Computed values

crystal	symmetry	theory	ρ_calc [g/cc]	energy relative to the most stable decomposition products [meV per atom]	atomisation energy per atom [eV atom⁻¹]
Pb2TiO4	P42/mbc	r2SCAN meta-GGA	7.69	20	5.25